crystal	system	functional	remark	stable charge across the gap of 4H-SiC [e]
Si vacancy with added 4 H near the interface of SiO2 on the polar faces of 4H-SiC	4H-SiC(0001) Si-face/SiO2, interface no. 1, 3.2 Å on the semiconductor side	r²SCAN	one site in one model; shallow levels aren't counted	0.00